Calculated properties

- Ti2O3Cl2 (space group No. 199): r²SCAN (remark: without LO-TO splitting) ω_max(Γ) 973 1/cm
- LuAP (space group No. 15): HSE volume 12.3 Å³/atom
- Rb2NaMnCl6 (rubidium sodium manganese chloride) (space group No. 14): r²SCAN+U magnetization M 0.40 μB per atom
- Au4P2S6 (space group P1): optB86b-vdW calculated density 6.64 g/cm³
- AlCl2F (space group No. 71): r²SCAN+rVV10 volume 17.9 Å³/atom
- LiSr2AlO4 (lithium strontium aluminum oxide) (space group No. 82): HSEsol volume 13.1 Å³/atom
- Fe2AsF3 (space group No. 119): r²SCAN+U volume 17.8 Å³/atom
- KSn2IrS6 (potassium tin iridium sulfide) (space group No. 12): HSE calculated band gap 2.63 eV
- Sc5InAl2O12 (scandium indium aluminum oxide) (space group No. 1): r²SCAN volume 11.1 Å³/atom
- Cs4Cr6S7 (cesium chromium sulfide) (space group No. 187): r²SCAN+rVV10 volume 25.6 Å³/atom
- NaReO(PO4) (space group C2/c): r²SCAN calculated density 5.68 g/cm³, E_coh per atom 5.34 eV atom⁻¹
- Gd-Re-Al compound Gd2Re2Al (space group No. 71): r²SCAN magnetization M 2.84 μB per atom
- Ag2CrReO6 (space group R-3): r²SCAN+U E_form -1.41 eV atom⁻¹
- TlMnO2 (space group P-1): r²SCAN+U+rVV10 calculated band gap 1.38 eV
- ScHfGe2 (scandium hafnium germanide) (space group No. 38): r²SCAN volume 18.5 Å³/atom
- Rb2CdSi4S10 (space group No. 82): HSE calculated Eg (direct) 4.43 eV